When FeSiV in Pnma is calculated with r²SCAN, the nearest-neighbour Fe–Si distance is 2.30 Å and the nearest-neighbour V–Si distance is 2.48 Å.
When CaGe3La2Pt4 in P-4m2 is calculated with r²SCAN, the nearest-neighbour Pt–Ge distance is 2.45 Å, the nearest-neighbour Ca–Pt distance is 2.76 Å and the nearest-neighbour La–Ge distance is 3.30 Å.
When Mo2V3W3 in Immm is calculated with r²SCAN, the nearest-neighbour V–W distance is 2.65 Å and the minimum Mo–Mo interatomic distance is 2.68 Å.
We ran r2SCAN+rVV10 on At2Ba3O2 in C2/m and found that its nearest-neighbour Ba–O distance is 2.50 Å and its nearest-neighbour Ba–At distance is 3.56 Å.
When BrCl2La in P21/m is calculated with r2SCAN+rVV10, the nearest-neighbour La–Cl distance is 2.94 Å and the nearest-neighbour La–Br distance is 3.10 Å.
We ran r²SCAN on AsSe3Y4 in I4/mmm and found that its nearest-neighbour Y–As distance is 2.80 Å and its nearest-neighbour Y–Se distance is 2.89 Å.
When Na2Cu2PaSe4 in C2/m is calculated with r²SCAN, the nearest-neighbour Cu–Se distance is 2.46 Å, the nearest-neighbour Pa–Se distance is 2.86 Å and the nearest-neighbour Na–Se distance is 3.00 Å.
We ran r²SCAN on Sc5SiSn3 in P63/mcm and found that its nearest-neighbour Sc–Si distance is 2.66 Å, its nearest-neighbour Sc–Sn distance is 3.00 Å and its minimum Sc–Sc interatomic distance is 3.01 Å.
We ran r²SCAN on BCu3O5 in P21/c and found that its nearest-neighbour B–O distance is 1.36 Å and its nearest-neighbour Cu–O distance is 1.83 Å.
When BaCl6CrRb in P-31c is calculated with r2SCAN+U+rVV10, the nearest-neighbour Cr–Cl distance is 2.37 Å, the nearest-neighbour Ba–Cl distance is 3.07 Å and the nearest-neighbour Rb–Cl distance is 3.20 Å.
When As2CoO7Zn in P21/c is calculated with r2SCAN+U, the nearest-neighbour As–O distance is 1.65 Å, the nearest-neighbour Co–O distance is 1.98 Å and the nearest-neighbour Zn–O distance is 2.02 Å.
We ran r2SCAN+rVV10 on Rb2S2SeSi in C2/m and found that its nearest-neighbour Si–S distance is 2.07 Å, its nearest-neighbour Si–Se distance is 2.22 Å and its nearest-neighbour Rb–S distance is 3.27 Å.
We ran r²SCAN on In3Mg in I4/mmm and found that its minimum In–In interatomic distance is 3.22 Å and its nearest-neighbour Mg–In distance is 3.22 Å.
We ran r2SCAN+rVV10 on Se2SnY4 in Cmcm and found that its nearest-neighbour Y–Se distance is 2.78 Å and its nearest-neighbour Y–Sn distance is 3.04 Å.
We ran r²SCAN on O10P2Ti2Zn in Fdd2 and found that its nearest-neighbour P–O distance is 1.50 Å, its nearest-neighbour Ti–O distance is 1.78 Å and its nearest-neighbour Zn–O distance is 1.93 Å.
We ran r²SCAN on Co3NiSc2 in P63/mmc and found that its minimum Co–Co interatomic distance is 2.38 Å, its nearest-neighbour Co–Ni distance is 2.50 Å and its nearest-neighbour Sc–Ni distance is 2.82 Å.
When N4OsSr2 in P21/m is calculated with r²SCAN, the nearest-neighbour Os–N distance is 1.78 Å and the nearest-neighbour Sr–N distance is 2.55 Å.
We ran r²SCAN on Ba3Cu2O9Ru in P-3m1 and found that its nearest-neighbour Ru–O distance is 1.92 Å, its nearest-neighbour Cu–O distance is 1.94 Å and its nearest-neighbour Ba–O distance is 2.80 Å.
When Na5UO2(HSO4)(SO4)3·H2O in P-1 is calculated with r²SCAN, the nearest-neighbour H–O distance is 0.97 Å, the nearest-neighbour S–O distance is 1.45 Å, the nearest-neighbour U–O distance is 1.78 Å and the nearest-neighbour Na–O distance is 2.26 Å.
When Cl6Co2LiNa in C2/c is calculated with r2SCAN+U+rVV10, the nearest-neighbour Co–Cl distance is 2.24 Å, the nearest-neighbour Li–Cl distance is 2.47 Å and the nearest-neighbour Na–Cl distance is 2.70 Å.
When AgBa2GaN in P21/m is calculated with r2SCAN+rVV10, the nearest-neighbour Ga–N distance is 1.88 Å, the nearest-neighbour Ag–Ga distance is 2.63 Å and the nearest-neighbour Ba–N distance is 2.66 Å.
We ran r2SCAN+rVV10 on Au2BrIK4 in P2/m and found that its nearest-neighbour K–Au distance is 3.28 Å, its nearest-neighbour K–Br distance is 3.32 Å and its nearest-neighbour K–I distance is 3.41 Å.
We ran r²SCAN on GeLa3Pt3 in C2/m and found that its nearest-neighbour Pt–Ge distance is 2.50 Å, its minimum Pt–Pt interatomic distance is 2.92 Å, its nearest-neighbour La–Pt distance is 3.02 Å and its nearest-neighbour La–Ge distance is 3.13 Å.
We ran r²SCAN on BaGe2YZn2 in P-3m1 and found that its nearest-neighbour Zn–Ge distance is 2.46 Å, its nearest-neighbour Y–Zn distance is 3.12 Å and its nearest-neighbour Ba–Ge distance is 3.54 Å.
When I8In2Ra in C2/m is calculated with r2SCAN+rVV10, the nearest-neighbour In–I distance is 2.72 Å and the nearest-neighbour Ra–I distance is 3.52 Å.
When Cl4CuMg in P21/c is calculated with r2SCAN+rVV10, the nearest-neighbour Cu–Cl distance is 2.31 Å and the nearest-neighbour Mg–Cl distance is 2.46 Å.
When F7GaMnNa2 in P3121 is calculated with r2SCAN+U, the nearest-neighbour Ga–F distance is 1.86 Å, the nearest-neighbour Mn–F distance is 2.08 Å and the nearest-neighbour Na–F distance is 2.14 Å.
When KNp3O12Tl4 in Im-3m is calculated with r²SCAN, the nearest-neighbour Np–O distance is 1.84 Å, the nearest-neighbour K–O distance is 2.53 Å and the nearest-neighbour Tl–O distance is 3.09 Å.
We ran r²SCAN on Ag6In2Sn in P-1 and found that its nearest-neighbour Ag–In distance is 2.92 Å, its minimum Ag–Ag interatomic distance is 2.93 Å and its nearest-neighbour Ag–Sn distance is 2.96 Å.
We ran r2SCAN+rVV10 on BaS3Sr2 in Immm and found that its nearest-neighbour Sr–S distance is 2.99 Å and its nearest-neighbour Ba–S distance is 3.08 Å.
We ran r²SCAN on Ba2Pt5Au5 in Pmmm and found that its nearest-neighbour Pt–Au distance is 2.76 Å, its minimum Au–Au interatomic distance is 2.82 Å and its nearest-neighbour Ba–Au distance is 3.20 Å.
We ran r²SCAN on Fe7Mo6 μ phase and found that its minimum Fe–Fe interatomic distance is 2.38 Å, its minimum Mo–Mo interatomic distance is 2.41 Å and its nearest-neighbour Mo–Fe distance is 2.66 Å.